hydroxylated hexagonal La$_{2}$O$_{3}$(0001) (10.0 OH/nm²), Al atom (in CH4AlO; bonded to O and C, and to 2 O of the surface) of the adsorbed product of the step O-AlMe2* + H2O → O-AlMe(OH)* + CH4 (earlier: AlMe3 monomer binds at O-H and loses Me as CH4), adsorption density 0.83 nm⁻² | r2SCAN ΔSCF on r2SCAN+rVV10 geometries (remark: not checked against measurements; one of several forms of this termination; the surface is metastable, as it has a lower form; the product may have lower forms) | ground-state (initial-state) contribution to the Al 2p3/2 binding-energy shift relative to Al bonded to 3 C in gaseous AlMe3: -1.20 eV